formula; system; functional; remark; result
alpha-quartz SiO2; P_Si–H_i complex, charge 0, C1 symmetry, local vibrational mode: the highest of 6, mainly a stretch of P-H; PBEsol at r2SCAN's lattice; -; harmonic wavenumber 2363 cm-1
bare silicon (001) surface with a 2×1 reconstruction; band of the bend of SiH bonded to three Si (2 modes per cell) at the reacting site after the step GeH4(g) → GeH3* + H* (at neighbouring atoms of two dimers in one row (bare Si and bare Ge)), 2.4 nm² per periodic cell; rev-vdW-DF2; the product may have lower forms; harmonic wavenumber (intensity-weighted mean) 596 cm-1